Simulation summary

Nb₃Co₂Mo₂ (R3̄m) by HSE → volume 15.6 Å³/atom
zinc metagermanate (R3̄) by PET-OMat-S (machine-learned potential) → volume 10.5 Å³/atom
Pd2CuGa (P4/mmm), -0.8% biaxial strain in the (001) plane by r²SCAN → density of states within about 0.2 eV of the Fermi level 0.181 states/eV per atom, mean Fermi velocity 6.269 10⁵ m/s, energy relative to the unstrained cell 1.101 meV/atom, mean in-plane stress, positive in tension -1.422 GPa
TiVMn₂S₈ (P1̄), P1̄ chemical order, 67% hetero-pairs by r2SCAN+rVV10 → volume 18.3 Å³/atom
CuHg₂AlTe₄ (Pmn2₁), uniaxial strain ε = -1% along [100] by r²SCAN → median energy of the optical transitions 3.522 eV, energy relative to the unstrained cell 0.534 meV/atom, uniaxial stress, positive in tension -0.524 GPa
C₂Si₃ (Imma), at 3 GPa by OFR2 → density of states within about 0.2 eV of the Fermi level 0.180 states/eV per atom
HfZr₃Se₆Te₂ (P3m1), at 1.5 GPa by r2SCAN+D3(BJ) → volume 25.6 Å³/atom
MgAsP (Pna2₁) by GLLB-SC → mean electron effective mass 0.51 m_e